DFT results

1. thallium oxalate (space group No. 14): DFT (r2SCAN) bulk modulus B_0 18 GPa
2. BaMn3Ge2 (space group No. 194): DFT (r2SCAN) bulk modulus B_0 58 GPa